First-principles data

According to r²SCAN+rVV10, C<sub>8</sub>H<sub>8</sub>N<sub>4</sub>O<sub>2</sub> (P-1, triclinic) has an energy of formation of -0.18 eV per atom.
At the r2SCAN level, Ce<sub>6</sub>Mg<sub>23</sub>C (Fm-3m, cubic) shows a plasma frequency of 1.60 eV, a rms Fermi velocity of 1.97 ×10⁵ m/s, a resistivity times mean free path of 43.6 ×10⁻¹⁶ Ω m² and a spin polarisation of current of -1 %.